thortveitite (scandium pyrosilicate) [C2/m] (at p = 3 GPa) was studied in HSE06, where its theoretical lowest direct bandgap equals 6.661 eV and its direction-averaged hole mass mh (harmonic mean) equals 2.869 m0.

Cr3Si-type Nb3Pt was studied in r2SCAN-L, where its E_f equals -0.4 eV per atom.

Within MACE-MPA-0 (machine-learned potential), InScB2N4 [P3m1] is found to have a mean atomic volume of 10 Å³ per atom.

Within PBEsol, Hf4WN4 [I4/m] is found to have an E_f of -1.6 eV per atom.

FeCo6Ga3 [P21/m] was studied in HSE06 (remark: doubtful: it includes the strain energy of another functional's geometry), where its E_f equals -0.2 eV per atom.

bcc columbium (biaxially strained by +1.6% in the (110) plane) was studied in optB88-vdW, where its D(E) averaged from about 0.2 eV below to about 0.2 eV above EF equals 1.564 states/eV per atom, its mean carrier speed at the Fermi energy equals 5.441 10⁵ m/s, its strain energy per atom equals 1.304 meV per atom and its average in-plane stress (tensile positive) equals 0.673 GPa.

In5AlP4Sb2 [Cm] (uniaxial [010] strain of -0.5%) was studied in r²SCAN, where its longest Sb–neighbour distance in the first coordination sphere equals 2.831 angstrom and its avg. transverse strain εT equals 0.129 %.

Within SevenNet-0+D3(BJ) (machine-learned potential), Ga4GeSb2Te [Cm] is found to have a mean atomic volume of 28 Å³ per atom.

Within r²SCAN, Hf4ZrRh [P4/mmm] (uniaxial [001] strain of +1%) is found to have a D(E) averaged from about 0.2 eV below to about 0.2 eV above EF of 0.921 states/eV per atom, a strain energy per atom of 0.354 meV per atom and a uniaxial tensile stress (negative in compression) of 0.786 GPa.

YAgTeSe [P2/m] was studied in PBEsol, where its E_f equals -1.0 eV per atom.

Within PBEsol+DMFT, Y2MnCo3 [R-3m] is found to have a largest local d moment surviving at long times in the paramagnet of 2.513 μB and a largest instantaneous d-electron local moment of 2.983 μB.

NbNi2 [Fd-3m] (biaxially strained by -0.8% in the (001) plane) was studied in MN15-L, where its D(E) averaged from about 0.2 eV below to about 0.2 eV above EF equals 1.693 states/eV per atom.